Within r2SCAN+U, a (201)-oriented Mg7NiO8 surface [No. 123] (outermost layer Mg2O2, subsurface Mg2O2 and MgNiO2, from the bulk band edges) is found to have an ionization potential of 5.21 eV.

Within r2SCAN+U, a (001) slab of tokyoite (Ba2MnV2O8(OH)) (outermost layer 2 O, subsurface Ba, from the bulk band edges) is found to have an ionization potential of 5.32 eV.

Within r2SCAN+U, a (10-10)-oriented BaMn2F6 surface [No. 162] (outermost layer 2 F, subsurface Mn, from the bulk band edges) is found to have an ionization potential of 5.60 eV.

The (101) surface of BaMg2Sb2 [I4/mmm] (ending in half a plane of Ba over Mg, from the bulk band edges) was studied in hybrid DFT (HSE06), where its ionization potential equals 2.89 eV.

a (100)-oriented K2Na(NH2)3 surface [No. 84] (outermost layer 2 H, subsurface 2 H, 2 N, 2 H, NaN (out of NaNH2) and 4 K, from the bulk band edges) was studied in hybrid DFT (HSE06), where its ionization potential equals 5.61 eV.

Within DFT (r2SCAN), the (10-14) surface of SrZrN2 [R-3m] (ending in N over SrZr, from the bulk band edges) is found to have an ionization potential of 2.97 eV.

Within hybrid DFT (HSE06), a (110)-oriented rock-salt NaCl surface (outermost layer NaCl, subsurface NaCl, from the bulk band edges) is found to have an ionization potential of 7.62 eV. In the lab, NaCl (Fm-3m) shows an ionisation energy of 9 eV.

a (10-3)-oriented C9H4MnN2O4 surface [No. 14] (outermost layer O (out of C3ONH), subsurface H (out of COH2), C (out of MnC2ON), CH (out of C2OH), CO (out of C2OH), MnCON (out of MnC2ON), COH (out of COH2), C3ONH, 2 C, C3NH (out of C3ONH) and COH2, from the bulk band edges) was studied in r2SCAN+rVV10, where its ionization potential equals 5.75 eV.

a (10-10)-oriented MgZnCoF6 surface [No. 163] (outermost layer ZnF2 (out of ZnCoF4), subsurface CoF2 (out of ZnCoF4) and Mg2F4, from the bulk band edges) was studied in hybrid DFT (HSE06), where its ionization potential equals 7.25 eV.

Within hybrid DFT (HSE06), a (110)-oriented Cu2HgSiTeS3 surface [No. 8] (outermost layer a half layer of Hg, subsurface S, from the bulk band edges) is found to have an ionization potential of 5.55 eV.

Within DFT (r2SCAN), a (110)-oriented Zn3BeS4 surface [No. 121] (outermost layer ZnBeS2, subsurface S, from the bulk band edges) is found to have an ionization potential of 6.48 eV.

Within r2SCAN+rVV10, a (001)-oriented ordered Cd0.5Zn0.5Se surface [No. 115] (outermost layer a half layer of Cd, subsurface Se, from the bulk band edges) is found to have an ionization potential of 5.46 eV.